## W3VS4Se4 (#156)
r2SCAN+D3(BJ) results
electronic density of states near the Fermi level (within about 0.4 eV): 0.107 states/eV per atom
spin polarisation near the Fermi level: -41.14 %
largest atomic spin magnetic moment: 0.965 μ_B

## Mg2CuAl, (0001) film, about 13 Å thick (on the ordered crystal's own axes), with Zn for the outermost Mg
vdW-DF3-opt2 results
theoretical VBM–CBM gap: 0.00 eV

## YRuAl11 (#2), neutral V_Al (next to 9 Al, 1 Ru and 2 Y), 26-atom cell, from the pure elements
r2SCAN meta-GGA results
formation energy E_f: 0.60 eV

## GaBAs2 (#156), N_As (site 3 of 6), 1 in 24
r2SCAN meta-GGA results
cell length a: 3.726 angstrom
c lattice constant: 18.11 angstrom
relative variation of the volume per atom: -0.327 %

## Sc2Te3 (#148), (11-20)-oriented surface, 14.1 Å film
EV93 results
E_vac − E_CBM: 4.46 eV

## Hf2W4Mo2Si15As (#38)
r2SCAN meta-GGA results
electronic density of states near the Fermi level (within about 0.4 eV): 0.256 states/eV per atom

## ordered LiInS0.5Te1.5 (#5), Bi_Te (site 1 of 2), 1 in 12
HSE06 hybrid DFT results
remark: doubtful: it includes the strain energy of another functional's geometry
energy of substitution: 1.76 eV

## Cs2PbCl6 (#164), (10-10)-oriented surface, 12.6 Å film
SevenNet-l3i5 (machine-learned potential) results
E_surf: 0.06 J/m²

## ordered Cs0.2Rb0.8Br (#139), (110)-oriented surface, 6.9 Å film
r2SCAN meta-GGA results
E_surf: 0.11 J/m²

## LiCu3MnSe4 (P-43m), neutral Cu-on-Mn antisite, 36-atom cell
HSE06 hybrid DFT results
net magnetic moment of the simulation cell (spin only): 6.026 μ_B
largest atomic spin magnetic moment: 3.819 μ_B

## Zr3VN (#12)
PET-OMat-S (machine-learned potential) results
ΔEf: -0.59 eV per atom

## TaPt (#63), (010)-oriented surface, 10.4 Å film
DFT (PBEsol) results
electronic density of states near the Fermi level (within about 0.2 eV): 0.894 states/eV per atom

## Rb2PdF6 (Fm-3m), (111) surface, 4.9 Å film
sX-LDA results
theoretical min. direct gap: 5.336 eV

## Hf2S (#194), C_S, 1 in 8
r2SCAN meta-GGA results
cell length a: 3.365 angstrom
c lattice constant: 11.60 angstrom
average nearest-neighbor distance at the 6-coordinate dopant site: 2.437 angstrom
relative variation of the volume per atom: -1.605 %

## Ta2Te3 (#11)
HSE06+D3(BJ) results
remark: doubtful: it includes the strain energy of another functional's geometry
ΔEf: -0.37 eV per atom

## Ca2Ag4ZnGa3 (#115), neutral V_Ag (site 3 of 3), 30-atom cell, from the pure elements
DFT-LDA results
remark: doubtful: it includes the strain energy of another functional's geometry
formation energy E_f: 0.93 eV